Simulation summary

When rhombohedral InOTa [R-3m] is calculated with r2SCAN, the ΔHf is -1.3 eV atom⁻¹.